LDA+SOC run on hexagonal UReB3 in P63/mmc finished: lowest zone-center optical phonon frequency (negative if imaginary) = 124.7 cm⁻¹
SevenNet-0 (machine-learned potential) run on tetragonal Sm2Ir3PdSi4 in P-4m2 finished: lowest zone-center optical phonon frequency (negative if imaginary) = 45.37 cm⁻¹